Simulation summary

Q: What does r²SCAN give for Ca2Ti3O8 (P2/m, no. 10)?
A: The high-frequency dielectric constant ε_∞ is 4.30, the frequency of the lowest Γ-point optical mode is -109 1/cm and the highest zone-centre vibrational frequency including the LO shift is 756 1/cm.

Task: estimate the a relaxation time of 10 fs in r²SCAN with spin-orbit coupling result for SrAlSiH (P3m1, no. 156) (temperature: 600, doping: 20).
Answer: peak thermoelectric power factor (PF) for electrons at 600 K with a constant relaxation time of 10 fs 44.3 μW/(cm K²) and p-type power factor maximised over carrier concentration at 600 K for a 10 fs scattering time 24.3 μW/(cm K²)